Calculated properties

Task: estimate the r2SCAN+rVV10 result for interstitial N at the coincidence interface of Si-terminated CoSi2(111) with two sheets of graphene (1 solute atom/1.10 nm², supercell matching 3:7 surface cells, rotation θ = 10.9°, ε(graphene) = 0.1%, 0.1%) (remark: not checked against measurements; an idealized interface, with no sites tried inside the graphene).
Answer: segregation energy from its most stable form, which pushes one Co off its site into an interstice, in bulk CoSi2 (negative if bound) (most stable site) -1.18 eV